Simulation summary

1. Ga2Al3P2Sb3 (space group R3m): GGA-PBEsol calculated smallest direct gap 0.334 eV
2. KCuO (space group I4/mmm, No. 139), (001)-plane biaxial strain: +1.5%: SevenNet-l3i5 (machine-learned potential) (remark: without LO-TO splitting) highest zone-center phonon 559 cm⁻¹
3. CdPbGe<sub>2</sub>P<sub>4</sub> (space group I-4, No. 82): DFT-LDA (remark: doubtful: it includes the strain energy of another functional's geometry) energy of mixing from CdGeP2 and PbGeP2 in the I-42d structure 81.99 meV/atom
4. SrErIr4 (space group F-43m): PET-OMat-S (machine-learned potential) longitudinal speed of sound in a polycrystal 4.015 km/s, transverse speed of sound in a polycrystal 1.912 km/s, elastic Debye temperature 241.6 K
5. Pb<sub>5</sub>SnS<sub>2</sub>Te<sub>4</sub> (space group Pm, No. 6), (100)-plane biaxial strain: -2.4%: r2SCAN+rVV10 volume 30.5 Å³ per atom
6. Cs5RbCl2Br4 (space group C2/m): HSE06 hybrid DFT calculated band gap 5.50 eV
7. Cu<sub>2</sub>HgSiSe<sub>4</sub> (space group I-42m, No. 121): GGA-PBEsol bulk modulus 69 GPa
8. H<sub>4</sub>PbNCl<sub>3</sub> (space group R3, No. 146), shear strain of +3.38% between the [1-100] and [0001] directions: WC calculated band gap 2.64 eV
9. Ge<sub>3</sub>Si<sub>2</sub>C (space group Imm2, No. 44): r2SCAN meta-GGA volume 17.6 Å³ per atom
10. Ga<sub>4</sub>Al<sub>3</sub>As<sub>7</sub> (space group R3m, No. 160): r2SCAN meta-GGA volume 22.8 Å³ per atom
11. MgHfPd<sub>2</sub> (space group Fm-3m, No. 225): AM05 volume 16.6 Å³ per atom
12. Nb<sub>3</sub>W<sub>2</sub>Al (space group P4/mmm, No. 123): GGA-PBEsol elastic constant C33 304.1 GPa, elastic constant C44 75.23 GPa, Drude plasma energy (mean over directions) 3.869 eV, Drude plasma energy (in the basal plane) 3.896 eV, Drude plasma energy (along c) 3.814 eV, resistivity times mean free path, ρλ (mean over directions) 14.06 10⁻¹⁶ Ω m²
13. Ba<sub>2</sub>ScO<sub>3</sub>F (space group P4/nmm, No. 129), uniaxially strained by -2.4% along [001]: GGA-PBEsol lowest optical phonon at the zone centre (negative if imaginary) 43.92 cm⁻¹
14. LaInS<sub>2</sub> (space group Pmma, No. 51): r2SCAN meta-GGA (remark: without LO-TO splitting) highest zone-center phonon 217 cm⁻¹
15. In<sub>2</sub>Al<sub>2</sub>PN<sub>3</sub> (space group P3m1, No. 156): GGA-PBEsol density of states within about 0.2 eV of the Fermi level 0.071 states/eV per atom
16. rhombohedral LaCuO<sub>3</sub>, uniaxially strained by -1.2% along [0001]: r2SCAN meta-GGA mean transverse strain 0.392 %
17. WHf<sub>3</sub>S<sub>8</sub> (space group P-6m2, No. 187): HSE06+D3(BJ) calculated band gap 0.00 eV
18. RbLi2Bi (space group R-3m): PET-MAD-S 1.6 (machine-learned potential) volume 32.0 Å³ per atom
19. BaTiAs<sub>2</sub> (space group P6<sub>3</sub>/mmc, No. 194), cell parameters taken from BaHfAs<sub>2</sub>: HSE06 hybrid DFT density of states within about 0.2 eV of the Fermi level 0.165 states/eV per atom
20. magnesium indium selenide (space group I-42m, No. 121), (110)-plane biaxial strain: -0.8%: GGA-PBEsol lowest optical phonon at the zone centre (negative if imaginary) 63.06 cm⁻¹
21. Mo<sub>5</sub>Al (space group Cmmm, No. 65): HSE06 hybrid DFT elastic Debye temperature 415.9 K
22. GaAlNAs (space group Pmn2<sub>1</sub>, No. 31): HSE06 hybrid DFT density of states within about 0.2 eV of the Fermi level 0.029 states/eV per atom
23. LiCa<sub>2</sub>NSe (space group P4/mmm, No. 123): WC volume 18.2 Å³ per atom
24. LiMgCuSn (space group F-43m), on the lattice of LiMgPtSn: r2SCAN meta-GGA phonon-limited resistivity at 300 K 14.7 μΩ cm
25. TaSi<sub>4</sub>C<sub>5</sub> (space group Cm, No. 8): DFT-LDA density of states within about 0.2 eV of the Fermi level 0.239 states/eV per atom
26. MoRhCu2 (space group P4/mmm), on the lattice of TiRhCu2: GGA-PBEsol resistivity times mean free path, ρλ (in the basal plane) 5.213 10⁻¹⁶ Ω m², resistivity times mean free path, ρλ (along c) 9.836 10⁻¹⁶ Ω m²
27. LiIBr2 (space group P63/mmc, hexagonal): GGA-PBEsol volume 30.3 Å³ per atom
28. 2H-VTe2 (space group P63/mmc), on the lattice of MoTe2: DFT-LDA magnetic moment 0.23 μB per atom
29. NbTa<sub>2</sub>Mo (space group F-43m, No. 216): r2SCAN meta-GGA formation energy -0.05 eV per atom
30. Pd3FeZn2 (space group P4/mmm), on the lattice of Pd3FeCu2: HSEsol largest spin moment on one atom 3.542 μB
31. ordered Ba0.5Sr0.25Ca0.25CO3 (space group Pm, no. 6): r2SCAN+rVV10 energy of mixing from BaCaC2O6 and BaSrC2O6 in the P21/m structure 3.714 meV/atom
32. PdCu5 (space group Cmmm): GGA-PBEsol (remark: without LO-TO splitting) highest zone-center phonon 253 cm⁻¹